First-principles data

r²SCAN+U run on perovskite SmMnO₃ (remark: 4f moments left out) finished: magnetic moment = 0.8 Bohr magnetons per atom
DFT-r2SCAN run on In2GaAlO6 [P-6m2] finished: magnetic moment = 0.0 Bohr magnetons per atom
r²SCAN+rVV10 run on Ni12Ge3Se2 [I-4m2] finished: magnetic moment = 0.0 Bohr magnetons per atom
DFT-r2SCAN run on rubidium indium hafnium oxide RbInHfO₄ [Pm] finished: magnetic moment = 0.0 Bohr magnetons per atom
DFT-r2SCAN run on Zr3Ta6PbSnC7 [P3m1] (remark: the magnetic order is undecided) finished: magnetic moment = 0.0 Bohr magnetons per atom
DFT-r2SCAN run on ZrAu [P4/nmm] finished: magnetic moment = 0.0 Bohr magnetons per atom
r²SCAN+rVV10 run on InSe [R-3m] finished: magnetic moment = 0.0 Bohr magnetons per atom
r²SCANh run on Ti₂TaP₆TeO₂₄ [R3] finished: magnetic moment = 0.0 Bohr magnetons per atom
DFT-r2SCAN run on Sr2TeF2 [I4/mmm] finished: magnetic moment = 0.0 Bohr magnetons per atom
DFT-r2SCAN run on Ta-Nb-W-Re compound Ta₂NbW₂Re₄ [I4/mmm] finished: magnetic moment = 0.0 Bohr magnetons per atom
DFT-r2SCAN run on CsTa₉W₄GaBi₄ [P2/m] finished: magnetic moment = 0.0 Bohr magnetons per atom
DFT-r2SCAN run on potassium tin germanide KSn₂Ge₃ [R3̄m] finished: magnetic moment = 0.0 Bohr magnetons per atom
r²SCAN+U run on tantalum vanadium oxide TaV₂O₆ [P4₂/mnm] finished: magnetic moment = 0.3 Bohr magnetons per atom
DFT-r2SCAN run on SrMnGe [P4/nmm] finished: magnetic moment = 0.0 Bohr magnetons per atom
r²SCAN+U run on VP₂O₇ [C2/c] (remark: the magnetic order is undecided) finished: magnetic moment = 0.0 Bohr magnetons per atom
r²SCAN+rVV10 run on PbCdI4 [P21/c] finished: magnetic moment = 0.0 Bohr magnetons per atom